DFT results

DD-RSH-CAM predicts that interstitial Na in Ge4SeS3 in P-1 (an ordered alloy) (remark: the carriers may be the host's own; a lower state may be missing; a further charge may be stable; this method missed its lab check) has an only thermodynamically stable charge state of 1 e.

r²SCAN+rVV10 gives the band of the antisymmetric deformation of CH3 bonded to N (the higher in wavenumber of 2 such; 2 modes per cell) at the reacting site after the step SiMe3(NMe2) → SiMe3* + NMe2* on pristine Mo(110) (in-plane cell area of 1.1 nm²) (remark: such values missed their lab check in r2SCAN+rVV10; the product may have lower forms) an intensity-weighted average harmonic wavenumber of 1479 cm⁻¹ and an ω_harm (D in place of H) of 1069 cm⁻¹.

LAK on r²SCAN geometries predicts that an O atom (bonded to 3 Ga; 2.79 Å from the defect) at an O vacancy holding one H (charge -1; as H on metal; the missing O was bonded to 1 In and 3 Ga; nearest metals Ga at 1.7 Å, Ga at 1.9 Å, Ga at 2.2 Å, In at 2.5 Å and Ga at 3.4 Å) in amorphous In-Ga oxide (In:Ga = 1:2) (remark: such values missed their lab check; a learned potential made the glass; it may ionize in a larger cell; metals trap two of the electrons, and in HSE06 such forms are almost never as stable as charge +1) has a ¹⁷O quadrupolar coupling constant C_Q of -4.79 MHz.

r²SCAN on HSE06 geometries predicts that the Ti_Al–Hf_Al pair in wurtzite AlN in P6_3mc (charge +1, spin 1/2, about Cs symmetry, nucleus: Hf with 5 N at 2.01 to 2.90 Å, part of the defect, 3.15 Å from the atom with the most spin) has a Voronoi spin population of the atom of 0.047 electrons.

r²SCAN on HSE06 geometries predicts that a Ru_In center in bixbyite In2O3 in Ia-3 (charge +1, spin 1, on the In site with 6 O at a mean 2.18 Å, about Ci symmetry, nucleus: In with 6 O at 2.13 to 2.25 Å, 3.35 Å from the atom with the most spin, mean of 2 alike) has a ¹¹⁵In nuclear quadrupole coupling constant of 132 MHz and a Voronoi spin population of the atom of -0.001 electrons.

r²SCAN+rVV10//rev-vdW-DF2 gives atomic oxygen adsorbed as a layer on Al-terminated Ni2Al3(10-11) (in-plane cell area 1.21 nm²) (remark: not checked against measurements; the surface itself rearranges; lies above a mixture of thinner and denser layers in rev-vdW-DF2) an adlayer formation energy per adsorbate at 8.3/nm², with gas-phase O2 as the reference state of -4.54 eV and an adlayer formation energy per adsorbate at 10.8/nm², with gas-phase O2 as the reference state of -4.52 eV.

HSE06 on r²SCAN geometries predicts that a Ga atom (bonded to 5 O; 3.65 Å from the defect) at an O vacancy holding one H (charge +1; as H on metal; the missing O was bonded to 3 Ga; nearest metals Ga at 1.8 Å, Ga at 1.9 Å, Ga at 2.8 Å, Ga at 3.5 Å and Ga at 3.7 Å) in gallium zinc oxide (amorphous, 2 Ga per 1 Zn) (remark: such values missed their lab check; a learned potential made the glass; includes a lasting rearrangement of the glass; the sign means little, as η is near 1) has a ⁷¹Ga quadrupole coupling C_Q (eQV_zz/h) of -17.5 MHz.

r²SCAN on HSE06 geometries predicts that Al on Si's site next to Al on Si's site in β-Si3N4 in P63/m (charge -1, spin 1/2, about Cs symmetry, nucleus: Si with 4 N at 1.69 to 1.75 Å, 4.32 Å from the atom with the most spin, mean of 2 alike) (remark: the isotropic part lacks core polarization) has an isotropic HFCC of ²⁹Si of 1.14 MHz and an anisotropic ²⁹Si hyperfine constant b (A∥ = a + 2b) of -0.14 MHz.

rev-vdW-DF2 gives bond cleavage in CH3OH* yielding CH3O* and H* on the (211) facet of Ir after preadsorption of 1.6 C5H4Et per nm² (in-plane cell area 1.82 nm²) (remark: not checked against measurements) an energy change of the surface reaction, each species adsorbed on its own of -0.83 eV.

GGA-PBEsol predicts that a Ge_Fe center in bcc Fe in Im-3m has a solute local moment of 0.0 Bohr magnetons and a total magnetization change on defect formation of -2.9 Bohr magnetons.

LAK on r²SCAN geometries gives cubic SrTiO3 (Pm-3m) with a 6.25% Y fraction on the Sr sublattice (1.0×10²¹ cm⁻³) (neutral dopants in a periodic supercell, undoped r2SCAN lattice parameters, without SOC) (remark: the same calculation in HSE06 missed its lab check; forms that distort the whole host were lower) a calculated band-gap change ΔE_g for jellium electron doping of the pure host to the same carrier concentration of 0.090 eV, a Drude effective mass of the pure host with as many conduction electrons on a homogeneous positive background of 0.772 m₀ and an unscreened ω_p of the jellium-compensated pristine host at equal electron concentration of 1.37 eV.

rev-vdW-DF2 predicts that the reaction CH2NH* → CH2* + NH* on Al/Cu-terminated η2-CuAl(001) (axes b < c < a) has a d(C–N) at the transition state for the bond being cleaved of 2.51 Å, an imaginary frequency of the transition state (magnitude, rigid slab) of 283 cm⁻¹, a q_ads(TS), net Bader charge of -2.10 e and an E_ZPE(TS) − E_ZPE(IS) of -0.16 eV.